Simulation summary

- a-GaZnO (Ga:Zn = 1:2), Ga atom (bonded to 4 O; 3.97 Å from the defect) at an O vacancy holding one H (charge -1; as H on metal; the missing O was bonded to 3 Ga; nearest metals Ga at 1.5 Å, Ga at 1.9 Å, Ga at 2.0 Å, Zn at 2.5 Å and Zn at 3.4 Å): DFT (r2SCAN) (remark: not checked against measurements; a learned potential made the glass; it may ionize in a larger cell; metals trap two of the electrons, and in HSE06 such forms are almost never as stable as charge +1; without the cell's charged background, about 0.2 eV higher per unit of positive charge; with the core hole its sign may differ) initial-state Ga 1s binding-energy shift (relative to its element's mean in the defect-free film) 0.32 eV, initial-state Ga 1s binding-energy shift (relative to the same atom without the defect) -0.19 eV
- amorphous phase of In-Ga-Zn-O with 1:1:2 cation stoichiometry, hydroxyl's O at interstitial H (charge +1): r2SCAN with a full core hole (remark: such values missed their lab check; a learned potential made the glass; some sites include a lasting rearrangement of the glass) centroid of the O K-edge absorption (over 528 to 548 eV, with 1 eV broadening, calibrated to ZnO's measured peak, mean over the 9 sites where it's bonded to 1 In and 2 Zn) 539.41 eV, centroid of the O K-edge absorption (over 528 to 548 eV, with 1 eV broadening, calibrated to ZnO's measured peak, mean over the 3 sites where it's bonded to 3 Zn) 539.54 eV, shift of the onset of the O K-edge absorption (relative to the same atom without the defect, mean over 34 sites) 1.88 eV, shift of the onset of the O K-edge absorption (relative to the same atom without the defect, lowest of 34 sites) 1.15 eV, shift of the onset of the O K-edge absorption (relative to the same atom without the defect, highest of 34 sites) 2.42 eV, scatter (1σ) of the shift of the onset of the O K-edge absorption (over 34 sites) 0.30 eV
- saddle point for the gas-phase PtF6 + SiCl4 → PtClF5 + SiCl3F ligand-exchange reaction, step 2 of 2 along the triplet reaction coordinate: ωB97X-D3(BJ) Pt-F distance (bond that the reaction breaks) 2.58 Å, Pt-F Mayer bond order (bond that the reaction breaks) 0.08, Si-Cl distance (bond that the reaction breaks) 4.46 Å, Si-Cl Mayer bond order (bond that the reaction breaks) 0.00, Pt-Cl distance (bond that the reaction forms) 3.06 Å, Pt-Cl Mayer bond order (bond that the reaction forms) 0.18
- three-Ga-backed As dangling-bond trap near the HfO2-on-GaAs(110) interface, 1.2 Å into the GaAs from interface 2, the lower (110) face of GaAs against HfO2, total charge +1, reaction: As-H → bare As + H in a nearby bond: r2SCAN + transition-state theory with a kT/h prefactor (remark: one path at one site in one model; the bonds that change differ from those named; a carrier stays in the bands, so the reacting atoms have another charge; not checked against measurements) log10 of the zero-point-corrected forward rate per second (at 125 °C) -3.1, log10 of the zero-point-corrected forward rate per second (at 400 °C) 3.7, log10 of the zero-point-corrected reverse rate per second (at 125 °C) -3.2, log10 of the zero-point-corrected reverse rate per second (at 400 °C) 3.6
- bare Pt(111) surface, ordered monolayer of the carboxylic acid C12H25NO2 (R-COOH → RCOO* + ½ H2, R = 11-aminoundecyl), packing density 3.75 molecules/nm², 1 per supercell: optB88-vdW on rev-vdW-DF2 geometries (remark: not checked against measurements; noisy by about 0.05 eV) work function of the uncoated surface 6.00 eV
- alpha-TeO2, Au on Te's site, in the growth that favours it most, with chemical potentials relative to the elements of 0 eV for Au and -0.97 eV for Te: r2SCAN with HSE06 band edges (remark: not checked against measurements) formation energy with Fermi level in mid gap 2.45 eV
- gaseous ScH(OiPr)2, name: hydridodiisopropoxoscandium: G0W0@ωB97X-D3(BJ)//ωB97X-D3(BJ) (remark: not checked against measurements) binding energy of occupied level 7 (counted from the highest, with levels of like energy grouped) 13.9 eV, binding energy of occupied level 8 (counted from the highest, with levels of like energy grouped) 14.8 eV, binding energy of occupied level 9 (counted from the highest, with levels of like energy grouped) 15.4 eV, binding energy of occupied level 10 (counted from the highest, with levels of like energy grouped) 16.2 eV, binding energy of occupied level 11 (counted from the highest, with levels of like energy grouped) 19.2 eV, binding energy of occupied level 12 (counted from the highest, with levels of like energy grouped) 22.5 eV
- an adlayer of CH on Al-terminated Ni2Al3(10-11), 1.21 nm² cell: rev-vdW-DF2 work function (5.8 per nm²) 3.58 eV, mean Bader charge per adsorbate (5.8 per nm²) -2.17 e, work function (8.3 per nm²) 3.83 eV, mean Bader charge per adsorbate (8.3 per nm²) -2.12 e